Simulation summary

crystal, symmetry, method, result, lab value
cubic Rb2CuInCl6, "Fm-3m, cubic", DFT-HSE06, calculated E_g 1.23 eV, -
potassium calcium fluoride fluoroperovskite, "Pm-3m, cubic", DFT-HSE06, "calculated smallest direct band-gap energy E_g,dir 8.54 eV", KCaF3 (Pnma): band gap 10.86 eV
FeIn2O5H, P-3m1, r2SCAN+rVV10, maximum magnetic moment on an individual atom 3.67 μB; μ_0M_s 0.00 T; FM stabilisation energy against the most favourable competing order -283 meV per magnetic atom, -
orthorhombic TaW2GeC, "Cmcm, orthorhombic", DFT-r2SCAN, volumetric mass density 15.26 g cm⁻³; energy above the lowest-energy combination of other phases 232 meV/atom; atomization energy per atom 7.12 eV/atom; N(E_F) 0.55 per eV per atom, -